Simulation summary

| crystal | space group | case | method | remark | electron affinity (EA) [eV] | measured |
|---|---|---|---|---|---|---|
| BiSbTe3 | #10 | nanosheet, 1 layer | PBE+D3(BJ) | - | 4.2 | - |
| 4H-CSi | - | (10-10) face, 8.0 Å film, hydrogen-capped | PBEsol | - | 2.4 | - |
| LiN3Si2 | #36 | (110) face, 4.6 Å film | HSE06@PBE | - | 1.6 | - |
| Al2AsSb | #115 | (100) face, 14.8 Å film | revTPSS | - | 4.4 | - |
| m-O2Zr | - | (001) face, 10.6 Å film | PBE | - | 3.2 | O2Zr (phase not stated): electron affinity 2.4 eV |
| MoSeTe | - | neutral Te vacancy in a sheet, 36-atom cell | PBE | doubtful | 4.5 | - |
| STeW | #12 | nanosheet, 1 layer | r2SCAN | - | 3.5 | - |
| MnBi2Te4 | - | sheet | PBE | - | 3.2 | - |
| AlCu2InO4 | #164 | (11-20) face, 6.2 Å film | PBE | - | 4.3 | - |
| C2HfSi | #156 | (11-20) face, 5.0 Å film | PBEsol | - | 3.3 | - |
| MgS | - | film, in (001) orientation,, about 10 Å thick, with Cd for the outermost Mg | PBE+D3(BJ) | - | 4.4 | - |
| AlAs2Ga | #31 | (100) face, 8.1 Å film | HSE06 | - | 3.6 | - |
| Al2NP | #156 | (11-20) face, 8.7 Å film | PBE | - | 4.0 | - |
| K2PdCl6 | Fm-3m | (111) surface, 23.0 Å film | r2SCAN | - | 5.8 | - |
| greenockite (CdS) | - | (11-20) face, 4.2 Å film | LDA | - | 3.9 | CdS (P63mc): electron affinity 4.5 eV |
| O4Pb3Sn | #107 | nanosheet, 2 layers | rev-vdW-DF2 | doubtful | 2.3 | - |
| InSb | - | (110) face, 4.6 Å film | HSE06 | - | 3.4 | electron affinity 4.59 eV (single crystal, (110) face, photoelectric threshold minus gap) |
| GaSeTeTl | #160 | nanosheet, 1 layer | SCAN | doubtful | 3.8 | - |
| Br3I3Na2Re | - | nanosheet | PBE | - | 5.1 | - |
| AlInN4Sc2 | #12 | (010) face, 4.8 Å film | PBE | - | 3.6 | - |
| LiSbTe2 | #113 | (100) face, 11.0 Å film | PBEsol | doubtful: the cell's symmetry or starting geometry may have kept it from a lower structure | 4.7 | - |
| GeSi5 | #44 | (100) face, 5.8 Å film, hydrogen-capped | HSEsol | - | 3.1 | - |
| MnBiSbTe4 | R3m | sheet, 1 layer | PBE+D3(BJ) | - | 4.0 | - |
| InTe | P63/mmc | sheet, 2 layers | r2SCAN+rVV10 | - | 4.0 | - |